Computed values

Mg2Zn2SnPbO8 (space group C2/m)
functional: r2SCAN+rVV10
calculated bandgap energy: 1.9 eV